* erbium aluminate (Pnma): DD-RSH-CAM (remark: 4f levels left out) calculated excess of the least direct gap over the band gap by DD-RSH-CAM 0.00 eV
* BiGaO3 (Pcca): the Bethe-Salpeter equation for an X-ray absorption spectrum (on r2SCAN's bands) (remark: at one of O's 2 sites) cross-section at the first peak of the O K edge by the Bethe-Salpeter equation 2.25 Mb
* SrCu2O2 (I41/amd): r2SCAN calculated band gap 2.1 eV [measured: band gap 3.2 eV (p-type)]
* manganese gallate (Fd-3m): r2SCAN, with HSE06's ε∞ static dielectric constant 11
* ScAl2CON (P3m1): r2SCAN calculated Kane energy of the transition across the least direct gap 0.02 eV
* AgInTeSe (I2_12_12_1): perturbation theory (r2SCAN) electronic permittivity, as AMSET was given it 9.1
* Ba3FeNb2O9 (P-3m1): HSE06 (remark: without scattering by spins, k-mesh untested) lattice thermal conductivity along a at 300 K by the Boltzmann equation in HSE06 3.78 W/(m K), lattice thermal conductivity along b at 300 K by the Boltzmann equation in HSE06 3.80 W/(m K), lattice thermal conductivity along c at 300 K by the Boltzmann equation in HSE06 3.44 W/(m K), mean lattice thermal conductivity with one isotope of each element at 300 K by the Boltzmann equation in HSE06 3.69 W/(m K), lattice thermal conductivity in its best direction at 300 K by the Boltzmann equation in HSE06 3.92 W/(m K)
* SrCaSn (Pnma): HSE06 formation energy -0.7 eV per atom